2H-MoTe2 (P63/mmc, No. 194) was studied in rev-vdW-DF2, where its a equals 3.544 angstrom, its lattice constant c equals 14.15 angstrom, its theoretical density equals 7.579 g/cm^3 and its nearest-neighbor distance averaged over all atoms equals 2.733 angstrom. When MoTe2 (P63/mmc) is measured, a = 3.519, c = 13.964 Å (2H, slightly Te-deficient, MoTe2-x with x 0.01 to 0.1) and the density is 7.7 g/cm³.

Within DFT (r2SCAN), ZnInGaTe4 (C2) is found to have an a of 8.569 angstrom, a b-axis length of 12.35 angstrom, a lattice constant c of 6.059 angstrom, a theoretical density of 5.566 g/cm^3, a nearest-neighbor distance averaged over all atoms of 2.675 angstrom and a conventional-cell β of 135.0 deg.